{"formula": "magnesium chromate(VI) (MgCrO₄)", "sg": "Cmcm", "xc": "PBEsol", "compression modulus [GPa]": 67}
{"formula": "CuPt₃", "sg": "Pmmm", "xc": "PBEsol", "compression modulus [GPa]": 257}
{"formula": "YIrAl4Si2", "sg": "P4/mmm", "xc": "PBEsol", "compression modulus [GPa]": 111}
{"formula": "BaInAs", "sg": "P3m1", "xc": "PBEsol", "compression modulus [GPa]": 36}
{"formula": "CsRhF6", "sg": "R-3", "xc": "PBEsol", "compression modulus [GPa]": 10}
{"formula": "LiHfPtIn", "sg": "F-43m", "xc": "PBEsol", "compression modulus [GPa]": 140}
{"formula": "Ru₅Pt₃", "sg": "Amm2", "xc": "PBEsol", "compression modulus [GPa]": 325}
{"formula": "InGaAlBAs3N", "sg": "P1", "xc": "PBEsol", "compression modulus [GPa]": 93}
{"formula": "Cs₄SiGeS₆", "sg": "Cm", "xc": "PBEsol", "compression modulus [GPa]": 16}
{"formula": "Al₅GaTe₆", "sg": "Cm", "xc": "rVV10", "compression modulus [GPa]": 24}
{"formula": "MgHf4InC2", "sg": "P-6m2", "xc": "PBEsol", "compression modulus [GPa]": 118}
{"formula": "CdPbP₂", "sg": "I-42d", "xc": "PBEsol", "compression modulus [GPa]": 57}
{"formula": "CaYPtGa", "sg": "Amm2", "xc": "PET-OMAD-S (machine-learned potential)", "compression modulus [GPa]": 65}
{"formula": "BaPbSe2", "sg": "P4/mmm", "xc": "WC", "compression modulus [GPa]": 48}
{"formula": "CdCuZn₂", "sg": "P4/mmm", "xc": "PBEsol", "compression modulus [GPa]": 96}
{"formula": "Na₃Sr₃Zn₃BiAs₂", "sg": "Imm2", "xc": "PET-OMat-S (machine-learned potential)", "compression modulus [GPa]": 30}
{"formula": "Au₄Pd₃", "sg": "I4/mmm", "xc": "PBEsol", "compression modulus [GPa]": 187}
{"formula": "ScTi₅", "sg": "P-62m", "xc": "PET-MAD-S 1.6 (machine-learned potential)", "compression modulus [GPa]": 91}
{"formula": "BaSrY₂Se₆", "sg": "Cm", "xc": "PBEsol", "compression modulus [GPa]": 30}
{"formula": "ordered Li₃As₀.₅Sb₀.₅", "sg": "P-6m2", "xc": "PBEsol", "compression modulus [GPa]": 33}
{"formula": "SrMgCd₅", "sg": "I-4m2", "xc": "PBEsol", "compression modulus [GPa]": 49}
{"formula": "LaCuSb", "sg": "P6₃/mmc", "xc": "PBEsol", "compression modulus [GPa]": 82}
{"formula": "PbCd5Te3S3", "sg": "P1", "xc": "PBEsol", "compression modulus [GPa]": 44}
{"formula": "HfTi₃Ru₂Pt₂Sb₄", "sg": "C2", "xc": "PBEsol", "compression modulus [GPa]": 157}
{"formula": "CsRbLiSb", "sg": "P2₁/m", "xc": "SevenNet-0+D3(BJ) (machine-learned potential)", "remark": "doubtful: it relaxed to a cell whose proportions differ from the given one's by over 8%", "compression modulus [GPa]": 11}
{"formula": "Hf3TiPd2", "sg": "P4mm", "xc": "HSE12s", "compression modulus [GPa]": 142}
{"formula": "ZrHf₂CuN", "sg": "P4/mmm", "xc": "HSE06", "compression modulus [GPa]": 164}
{"formula": "CuGaSn", "sg": "F-43m", "xc": "LDA", "compression modulus [GPa]": 89}
{"formula": "MgZn₂F₆", "sg": "P-31m", "xc": "PBEsol", "compression modulus [GPa]": 99}
{"formula": "Nb₂MoRu₄Rh", "sg": "P4/mmm", "xc": "PBEsol", "compression modulus [GPa]": 282}
{"formula": "InGe₂NbO₈", "sg": "I-4m2", "xc": "PBEsol", "compression modulus [GPa]": 205}
{"formula": "Ba₂Pd", "sg": "I4/mmm", "xc": "HSE06", "compression modulus [GPa]": 18}